Calculated properties

compound & space group & method & remark & alloy formation enthalpy from the Pc parent compounds AgHgPS4 and AgHgPSe4 [meV/atom] \\
\hline
ordered AgHgPSe3.5S0.5 & P1 & hybrid DFT (HSE06) & doubtful: it includes the strain energy of another functional's geometry & 2.234 \\
ordered AgHgPSe2.5S1.5 & P1 & hybrid DFT (HSE06) & doubtful: it includes the strain energy of another functional's geometry & 3.201 \\